r2SCAN predicts that potassium interstitial in amorphous Al3O3N (charge +1, mean over cells) (remark: a learned potential made the glass) has a strain energy of the glass (at the transition state of migration) of 3.47 eV.